DFT results

sX-LDA gives NiAs-type IrSn (at 12 GPa) a theoretical VBM–CBM gap of 0.0 eV.

PBEsol+D3 gives AgPS2 (P4mm, tetragonal) a theoretical VBM–CBM gap of 0.0 eV.

evGW0@r2SCAN gives LaInS2 (R-3m) (-1.5% biaxial strain in the (0001) plane) a theoretical VBM–CBM gap of 2.4 eV.

HSE12 predicts that MoRu3Si2 (P4/mmm, tetragonal) has a theoretical VBM–CBM gap of 0.0 eV.

DFT-r2SCAN predicts that Nb3Co3Pt2 (Pmm2) has a theoretical VBM–CBM gap of 0.0 eV.

OFR2 gives AlB3P4 (R3m, rhombohedral) (remark: doubtful: the gap is so narrow that the bands may be crossed or inverted) a theoretical VBM–CBM gap of 0.1 eV.

DFT-PBEsol predicts that Ag2GeSSe2 (Cmc21) (+2.4% biaxial strain in the (001) plane) (remark: doubtful: the gap is so narrow that the bands may be crossed or inverted) has a theoretical VBM–CBM gap of 0.1 eV.

DFT-HSE06 gives RbLiH2Br2Cl2 (C2, monoclinic) (+2.4% uniaxial strain along [010]) a theoretical VBM–CBM gap of 5.7 eV.

DFT-HSE06 gives CeSn (I41/amd, tetragonal) a theoretical VBM–CBM gap of 0.0 eV.

DFT-r2SCAN gives Y6N5F (C2/m, monoclinic) (+1% biaxial strain in the (001) plane) a theoretical VBM–CBM gap of 0.0 eV.

DFT-HSE06 predicts that Hg3ZnSTe3 (R3m, rhombohedral) (+1.8% shear strain between [11-20] and [0001]) has a theoretical VBM–CBM gap of 0.5 eV.

DFT-PBEsol gives NiPt2Cu5 (Pmmm, orthorhombic) a theoretical VBM–CBM gap of 0.0 eV.

DFT-PBEsol gives BaPtCdGa2 (I-4m2, tetragonal) (-2.25% uniaxial strain along [110], other dimensions held) a theoretical VBM–CBM gap of 0.0 eV.

DFT-HSE06 predicts that MgPbSnTe3 (P3m1) has a theoretical VBM–CBM gap of 0.4 eV.

DFT-HSE06 predicts that 4H-ZnS has a theoretical VBM–CBM gap of 3.4 eV. As measured, ZnS (P63mc) has a band gap of 3.85 eV (4H).

GW (G0W0 from r2SCAN) predicts that InScB2N4 (P3m1, trigonal) has a theoretical VBM–CBM gap of 2.3 eV.

DFT (LDA) gives beta-Y2NCl3 (C2/m, monoclinic) a theoretical VBM–CBM gap of 1.9 eV.

TASK predicts that CsRbAgBi (P21/m, monoclinic) has a theoretical VBM–CBM gap of 2.2 eV.

r2SCANh gives C12H14N4O2 (P21/c) a theoretical VBM–CBM gap of 4.1 eV.

DFT-PBEsol gives YPd2Zn (Pmma, orthorhombic) (on the lattice of YNi2Zn) a theoretical VBM–CBM gap of 0.0 eV.

DFT-HSE06 predicts that InGa4Al2Sb7 (R3m) has a theoretical VBM–CBM gap of 0.6 eV.

r2SCAN+SOC gives Cu2SnTe3 (Imm2, orthorhombic) (+0.5% biaxial strain in the (010) plane) a theoretical VBM–CBM gap of 0.0 eV.

DD-RSH-CAM predicts that Ca2MoSeO8 (I-4, tetragonal) (+5.4% shear strain between [110] and [001]) has a theoretical VBM–CBM gap of 7.2 eV.

DFT-PBEsol predicts that UNi4Zn (F-43m, cubic) (+1.6% biaxial strain in the (001) plane) has a theoretical VBM–CBM gap of 0.0 eV.

optB88-vdW predicts that CrSn2 (P6222) (+0.75% biaxial strain in the (0001) plane) has a theoretical VBM–CBM gap of 0.0 eV.

rSCAN gives KLuO2 (P63/mmc, hexagonal) (at 10 GPa) a theoretical VBM–CBM gap of 4.3 eV.

SOGGA predicts that Ta5MoCo4 (P4/mmm, tetragonal) has a theoretical VBM–CBM gap of 0.0 eV.

DFT-HSE06 gives Ca2Ta2O7 (P21, monoclinic) a theoretical VBM–CBM gap of 4.9 eV.

SCAN+rVV10 predicts that ZrTaRu2 (P4/mmm) (+1.2% uniaxial strain along [100]) has a theoretical VBM–CBM gap of 0.0 eV.

DFT-PBEsol predicts that HfNi5As (P4/mmm, tetragonal) (on the lattice of TiNi5As) has a theoretical VBM–CBM gap of 0.0 eV.

DFT-HSE06 gives LiTaS3 (Pnma) (+2% biaxial strain in the (010) plane) a theoretical VBM–CBM gap of 1.5 eV.

DFT-PBEsol gives Ag3CuBr8 (R-3m) (at 4 GPa) a theoretical VBM–CBM gap of 0.0 eV.